formula, space group, theory, remark, theoretical bandgap energy [eV]
orthorhombic Ga2NP, Pmm2, MVS, doubtful: so small a gap may close between the k-points, 0.03
cubic HfNb3CN3, Pm-3m, HSEsol, -, 0.00